DFT results

low-density a-InGaZnO4 model with ρ = 5.53 g·cm⁻³, O atom (bonded to 1 In, 1 Ga and 1 Zn at 1.82 to 2.15 Å), pristine, quenched model 4
functional: r2SCAN
remark: such values missed their lab check; a learned potential made the glass
C_Q (e²qQ/h) of ¹⁷O: 5.86 MHz
asymmetry η_Q of the quadrupole coupling tensor: 0.41